tetragonal Sr₄As₂O in I4mm, #107 | evGW0@r2SCAN | calculated bandgap 2.19 eV
trigonal Ge₂Ga₂S₅ in P3̄m1, #164, biaxially strained by -3.6% in the (0001) plane, cell otherwise fixed | N12-SX | calculated bandgap 0.00 eV